Rb2U2VSe6 (C2/m, monoclinic) by r2SCAN+rVV10 → V–Se nearest-neighbor distance 2.70 Å, U–Se nearest-neighbor distance 2.83 Å, Rb–Se nearest-neighbor distance 3.40 Å
Yb3Rh2H12 (P-3m1, trigonal) by r²SCAN → Rh–H nearest-neighbor distance 1.66 Å, Yb–H nearest-neighbor distance 2.37 Å
In5Ga5Bi (P-6m2, hexagonal) by r²SCAN → nearest-neighbour Ga–Ga distance 2.62 Å, In–Ga nearest-neighbor distance 2.72 Å, nearest-neighbour In–In distance 3.05 Å, In–Bi nearest-neighbor distance 3.12 Å
CoPt14Cu (Amm2) by r²SCAN → Co–Pt nearest-neighbor distance 2.70 Å, Pt–Cu nearest-neighbor distance 2.71 Å, nearest-neighbour Pt–Pt distance 2.71 Å
Hf4NiPd (P4/mcc, tetragonal) by r²SCAN → nearest-neighbour Ni–Ni distance 2.66 Å, nearest-neighbour Pd–Pd distance 2.66 Å, Hf–Ni nearest-neighbor distance 2.71 Å
CMTC (I-4, tetragonal) by r²SCAN → C–N nearest-neighbor distance 1.17 Å, C–S nearest-neighbor distance 1.64 Å, Cd–N nearest-neighbor distance 2.18 Å, Hg–S nearest-neighbor distance 2.60 Å
Cs2Ce2O5 (C2/m) by r²SCAN → Ce–O nearest-neighbor distance 1.97 Å, Cs–O nearest-neighbor distance 2.96 Å
Y2MnCuC (P4/mmm, tetragonal) by r²SCAN → Mn–C nearest-neighbor distance 1.94 Å, Y–C nearest-neighbor distance 2.46 Å, Y–Cu nearest-neighbor distance 3.13 Å
C17H12F12N12 (I-4, tetragonal) by r2SCAN+rVV10 → C–H nearest-neighbor distance 1.07 Å, nearest-neighbour N–N distance 1.30 Å, C–N nearest-neighbor distance 1.34 Å, C–F nearest-neighbor distance 1.35 Å, nearest-neighbour C–C distance 1.37 Å
Ni5Ga2Te4 (P-3m1) by r2SCAN+rVV10 → nearest-neighbour Ni–Ni distance 2.43 Å, Ni–Ga nearest-neighbor distance 2.48 Å, Ni–Te nearest-neighbor distance 2.51 Å
Sr6AuP2N (P21/c, monoclinic) by r2SCAN+rVV10 → Sr–N nearest-neighbor distance 2.56 Å, Sr–Au nearest-neighbor distance 3.03 Å, Sr–P nearest-neighbor distance 3.04 Å
Cs2RbAu3Bi2 (R-3m, rhombohedral) by r2SCAN+rVV10 → Au–Bi nearest-neighbor distance 2.75 Å, nearest-neighbour Cs–Cs distance 3.62 Å, Rb–Au nearest-neighbor distance 4.22 Å